Computed values

## triclinic FNS (#1)
r2SCAN+rVV10 results
formation energy per atom: -0.50 eV atom⁻¹